Computed values

| crystal | functional | remark | bond dissociation energy at 0 K [eV] |
|---|---|---|---|
| gas-phase dissociation WF5(NHtBu) → WF5 + NHtBu | B2GP-PLYP-D3(BJ)//ωB97X-D3(BJ) | not checked against measurements | 3.48 |
| removal of one hydrogen atom from an isolated BH₃ molecule to leave BH₂ | CCSD(T)//ωB97X-D3(BJ) | not checked against measurements | 4.48 |
| removal of one bromine atom from an isolated CrBr₃ molecule to leave CrBr₂ | CCSD(T)//ωB97X-D3(BJ) | not checked against measurements; some of this molecule's thresholds have a large triples correction | 2.27 |
| removal of NH₃ from gaseous SnH₂(NH₃) to leave SnH₂ | PBE0-D3(BJ)//ωB97X-D3(BJ) | not checked against measurements | 0.84 |
| removal of one chlorine atom from an isolated CHClBr molecule to leave CHBr | r2SCAN-D4//ωB97X-D3(BJ) | not checked against measurements; a ground state's spin is unsure | 3.80 |
| gas-phase dissociation GeHEt2 → GeEt2 + H | B2GP-PLYP-D3(BJ)//ωB97X-D3(BJ) | not checked against measurements | 2.28 |
| reaction B(CO)(g) → B(g) + CO(g) | CCSD(T)//ωB97X-D3(BJ) | not checked against measurements | 0.74 |
| removal of one bromine atom from an isolated LuBr₂ molecule to leave LuBr | ωB97M-V//ωB97X-D3(BJ) | not checked against measurements | 3.64 |
| the gas-phase dissociation Fe(CO)4(PH3) → Fe(CO)3(PH3) + CO | PBE0-D3(BJ)//ωB97X-D3(BJ) | not checked against measurements; the double hybrid and the other functionals disagree; a ground state's spin is unsure | 1.53 |
| removal of one bromine atom from an isolated SiH₂ClBr molecule to leave SiH₂Cl | ωB97M-V//ωB97X-D3(BJ) | not checked against measurements | 3.96 |
| removal of one oxygen atom from an isolated SiO₂ molecule to leave SiO | r2SCAN-D4//ωB97X-D3(BJ) | not checked against measurements | 4.58 |
| the gas-phase dissociation La(OMe)2 → La(OMe) + OCH3 | CCSD(T)//ωB97X-D3(BJ) | not checked against measurements | 4.56 |